Calculated properties

When 1,2,4-triazole adsorbed on 4H-SiC(0001), with one OH on each top Si atom (molecular adsorbate, areal density 1.02 nm⁻²) is calculated with r²SCAN+rVV10 (remark: not checked against measurements; an idealized termination), the ΔE<sub>ads</sub> (negative means binding) is -0.58 eV. We ran RPBE-D3//r²SCAN+rVV10 on CH<sub>4</sub> adsorbed on the hydroxylated (-111) surface of monoclinic HfO<sub>2</sub> carrying 2.3 terminal OH, 2.3 bridging OH and 2.3 H<sub>2</sub>O per nm² (molecular adsorbate, areal density 0.76 nm⁻²) (remark: not checked against measurements) and found that its ΔE<sub>ads</sub> (negative means binding) is -0.21 eV. When Mg(EtCp)2 adsorbed on hydroxylated α-Al2O3(0001), with 15.3 bridging OH per nm² (molecular adsorbate, areal density 0.73 nm⁻²) is calculated with ωB97M-V//r²SCAN+rVV10 (remark: not checked against measurements; partly dissociated, with a bond stretched by over 18%), the ΔE<sub>ads</sub> (negative means binding) is -1.23 eV. When ZrCp(NMe2)3 adsorbed on bare W(110) (coverage 0.88 per nm², intact) is calculated with vdW-DF2 (remark: the same calculation in r2SCAN+rVV10 missed its lab check), the ΔE<sub>ads</sub> (negative means binding) is -1.55 eV. When atomic F adsorbed on hydroxylated bixbyite In2O3(111), with 3.4 bridging OH per nm² (coverage of 0.56 nm⁻²) is calculated with RPBE-D3//r²SCAN+rVV10 (remark: not checked against measurements; the gap nearly closes, so it's sensitive to the cell and method), the ΔE<sub>ads</sub> (negative means binding) is -2.27 eV and the energy of adsorption from half an isolated F<sub>2</sub> molecule is -1.29 eV. When Al(N(CH3)2)3 adsorbed on Al/Rh-terminated RhAl(110) precovered with 12.4 F per nm² (1.77 nm² cell) is calculated with rev-vdW-DF2 (remark: this method missed its lab check on clean surfaces; the surface itself rearranges; the layer rearranges into a higher form than its reference, and a lower one may exist; an adsorbed state may be short-lived; the layer has a lower arrangement that the search missed; may include a further rebuilding of the surface), the binding energy to the surface (negative if bound) is -2.59 eV. When SiMe3(NHSiMe3) adsorbed on bare α-quartz SiO2(0001), closed by siloxane bridges (molecular adsorbate, areal density 0.70 nm⁻²) is calculated with rev-vdW-DF2//r²SCAN+rVV10 (remark: not checked against measurements), the ΔE<sub>ads</sub> (negative means binding) is -0.46 eV. We ran rev-vdW-DF2//r²SCAN+rVV10 on SiMe4 adsorbed on Si0.5Ge0.5(100)-(2×1), with one H on each dimer atom (coverage 0.82 per nm², intact) (remark: not checked against measurements; one random arrangement of the alloy) and found that its ΔE<sub>ads</sub> (negative means binding) is -0.30 eV. When HN(CH3)2 adsorbed on Si-terminated ZrSi2(021) (axes c < a < b) is calculated with r²SCAN+rVV10//rev-vdW-DF2 (remark: the same calculation in rev-vdW-DF2 missed its lab check), the binding energy to the surface (negative if bound) is -1.20 eV and the energy of formation from CH<sub>4</sub>(g), NH<sub>3</sub>(g) and H<sub>2</sub>(g) is 0.91 eV. When cyclo[CH2CH2CH2CH2CHCH] adsorbed on Si-terminated Mo5Si3(110) is calculated with optB88-vdW//rev-vdW-DF2 (remark: the same calculation in rev-vdW-DF2 missed its lab check), the binding energy to the surface (negative if bound) is -1.44 eV and the formation energy relative to CH<sub>4</sub>(g) and H<sub>2</sub>(g) is 3.77 eV. We ran RPBE//rev-vdW-DF2 on SiO adsorbed on the Ru(0001) surface precovered with 15.7 × 10^14 Si atoms/cm² (supercell area of 1.02 nm²) (remark: the same calculation in rev-vdW-DF2 missed its lab check on clean surfaces; the layer is metastable) and found that its binding energy to the surface (negative if bound) is -2.05 eV and its change in adsorption energy relative to the clean surface (positive = weaker binding) is 0.09 eV. We ran optB88-vdW//rev-vdW-DF2 on HI/Cu(111) (remark: the same calculation in rev-vdW-DF2 missed its lab check) and found that its binding energy to the surface (negative if bound) is -0.36 eV. We ran rev-vdW-DF2 on Al(CH3CH(CH2)CH3)3 adsorbed on Al/Ni-terminated NiAl(110) (remark: this method missed its lab check; some starts fell apart, so it may be short-lived) and found that its binding energy to the surface (negative if bound) is -1.25 eV and its formation energy referenced to solid Al and gas-phase CH<sub>4</sub> and H<sub>2</sub> is 6.55 eV. When CF<sub>2</sub> precursor or reactant on an unpassivated cubic TaN (100) surface, distorted (molecular adsorbate, areal density 0.65 nm⁻²) is calculated with RPA@PBEsol//r²SCAN+rVV10 (remark: not checked against measurements; the thin slab distorts; the surface is metastable, as it has a lower form; at best metastable, as a reacted form is lower in r2SCAN+rVV10), the ΔE<sub>ads</sub> (negative means binding) is -1.90 eV. When SiMe3(NMe2) adsorbed on bare In0.5Ga0.5As(110) (molecular adsorbate, areal density 0.69 nm⁻²) is calculated with HSE06-D3//r²SCAN+rVV10 (remark: the same calculation in r2SCAN+rVV10 missed its lab check; the alloy is an ordered stand-in), the ΔE<sub>ads</sub> (negative means binding) is -1.26 eV. When MeOH adsorbed on Si(100)-(2×1), with one NH2 and one H on each dimer, and every NH2 on the same side of the row (molecular adsorbate, areal density 0.85 nm⁻²) is calculated with rev-vdW-DF2//r²SCAN+rVV10 (remark: not checked against measurements), the ΔE<sub>ads</sub> (negative means binding) is -0.59 eV. We ran ωB97M-V//r²SCAN+rVV10 on H2 adsorbed on hydroxylated rutile SnO2(110), with 4.7 terminal OH and 4.7 bridging OH per nm² (coverage 0.78 per nm², intact) (remark: not checked against measurements; depends on the slab's thickness) and found that its ΔE<sub>ads</sub> (negative means binding) is -0.08 eV. When H<sub>2</sub>O* on rutile TiO<sub>2</sub>(110) chlorinated with 2.6 on-top and 2.6 bridging Cl per nm² (molecular adsorbate, areal density 0.87 nm⁻²) is calculated with HSE06-D3//r²SCAN+rVV10 (remark: not checked against measurements; depends on the slab's thickness), the ΔE<sub>ads</sub> (negative means binding) is -1.28 eV. When atomic Cl adsorbed on Co/Si-terminated CoSi(100) is calculated with RPBE//rev-vdW-DF2 (remark: the same calculation in rev-vdW-DF2 missed its lab check), the binding energy to the surface (negative if bound) is -3.01 eV and the formation energy relative to HCl(g) and H<sub>2</sub>(g) is -0.81 eV. We ran r²SCAN+rVV10 in VASP on SiMe3Cl adsorbed on a free monolayer of WSe2 (molecular adsorbate, areal density 0.66 nm⁻²) (remark: not checked against measurements) and found that its ΔE<sub>ads</sub> (negative means binding) is -0.38 eV. We ran RPBE//rev-vdW-DF2 on SiF<sub>4</sub> adsorbed on the F-precovered (14.5 nm⁻²), Si-terminated (112) surface of tetragonal MoSi<sub>2</sub> (supercell area of 1.24 nm²) (remark: the same calculation in rev-vdW-DF2 missed its lab check on clean surfaces; the surface itself rearranges; the layer rearranges into a lower form than its reference; the layer has a lower arrangement that the search missed; may include a further rebuilding of the surface) and found that its binding energy to the surface (negative if bound) is 0.09 eV and its change in adsorption energy relative to the clean surface (positive = weaker binding) is 0.02 eV. We ran r²SCAN+rVV10//rev-vdW-DF2 on adsorbed cyclo-C(CH<sub>2</sub>CH<sub>3</sub>)CH<sub>2</sub>CH<sub>2</sub>CH<sub>2</sub>CH on the (211) surface of iridium (remark: the same calculation in rev-vdW-DF2 missed its lab check) and found that its binding energy to the surface (negative if bound) is -2.78 eV and its formation energy relative to CH<sub>4</sub>(g) and H<sub>2</sub>(g) is 3.87 eV. We ran RPA@PBEsol//r²SCAN+rVV10 on CO on Mo(110) with one threefold-hollow O per two surface Mo atoms in a (2×1) arrangement (molecular adsorbate, areal density 0.89 nm⁻²) (remark: not checked against measurements) and found that its ΔE<sub>ads</sub> (negative means binding) is -0.71 eV. We ran optB88-vdW//rev-vdW-DF2 on cyclo[CH(SiCl<sub>3</sub>)CHCHCHCH] on Ru/Si-terminated CsCl-type RuSi(110) (remark: the same calculation in rev-vdW-DF2 missed its lab check) and found that its binding energy to the surface (negative if bound) is -1.36 eV and its ΔE<sub>form</sub> (ref. HCl(g), SiH<sub>4</sub>(g), CH<sub>4</sub>(g), H<sub>2</sub>(g)) is 1.96 eV. We ran ωB97M-V//r²SCAN+rVV10 on Mo(CO)6 adsorbed on hydroxylated bixbyite Y2O3(111), with 3.1 bridging OH per nm² (coverage 0.52 per nm², intact) (remark: not checked against measurements; a bond of the surface opens) and found that its ΔE<sub>ads</sub> (negative means binding) is -1.37 eV. When AlHCl2 adsorbed on Ni(111) is calculated with RPBE//rev-vdW-DF2 (remark: the same calculation in rev-vdW-DF2 missed its lab check; some starts fell apart, so it may be short-lived), the binding energy to the surface (negative if bound) is -0.66 eV and the formation energy referenced to solid Al and gas-phase HCl and H<sub>2</sub> is -2.28 eV. When CH<sub>3</sub>CHO adsorbed at the (011) face of IrSi with Si termination (axis convention b < a < c) is calculated with RPBE//rev-vdW-DF2 (remark: the same calculation in rev-vdW-DF2 missed its lab check), the binding energy to the surface (negative if bound) is -0.79 eV and the energy of formation from CH<sub>4</sub>(g), H<sub>2</sub>O(g) and H<sub>2</sub>(g) is 1.91 eV. When MoCl<sub>3</sub> adspecies on the Si termination of Mo<sub>3</sub>Si(110) is calculated with rev-vdW-DF2 (remark: this method missed its lab check), the binding energy to the surface (negative if bound) is -4.22 eV and the formation energy referenced to solid Mo and gas-phase HCl and H<sub>2</sub> is -3.13 eV. We ran rev-vdW-DF2//r²SCAN+rVV10 on atomic F adsorbed on fluorinated wurtzite ZnO(10-10), with 11.9 F per nm² (coverage of 0.75 nm⁻²) (remark: not checked against measurements; the gap nearly closes, so it's sensitive to the cell and method; the surface is metastable, as it has a lower form; a bond of the surface opens) and found that its ΔE<sub>ads</sub> (negative means binding) is -2.54 eV and its energy of adsorption from half an isolated F<sub>2</sub> molecule is -1.37 eV. We ran HSE06-D3//r²SCAN+rVV10 on hydroxylated monoclinic ZrO<sub>2</sub>(-111) with 4.5 bridging OH per nm² and atomic N adsorbed (coverage of 0.75 nm⁻²) (remark: not checked against measurements) and found that its ΔE<sub>ads</sub> (negative means binding) is -1.62 eV and its energy of adsorption from half an isolated N<sub>2</sub> molecule is 3.29 eV. When C<sub>2</sub>H<sub>4</sub> on amorphous Si<sub>3</sub>N<sub>4</sub> bearing NH<sub>2</sub> and NH at 4.3 and 4.3 per nm², respectively (molecular adsorbate, areal density 0.86 nm⁻²) is calculated with r²SCAN+rVV10 (remark: not checked against measurements; one small patch, and a learned potential made the glass; the surface is metastable, as it has a lower form; at best metastable, as a reacted form is lower in r2SCAN+rVV10), the ΔE<sub>ads</sub> (negative means binding) is -0.34 eV. We ran r²SCAN+rVV10 on TaCl<sub>5</sub> on free-standing graphene (molecular adsorbate, areal density 0.77 nm⁻²) (remark: not checked against measurements) and found that its ΔE<sub>ads</sub> (negative means binding) is -0.48 eV.